Simulation summary

| formula | case | theory | shortest bond from adsorbate C to surface Pd [Å] |
|---|---|---|---|
| CO adsorbed on bare Pd(111) | coverage 0.95 per nm², intact | vdW-DF2 | 2.13 |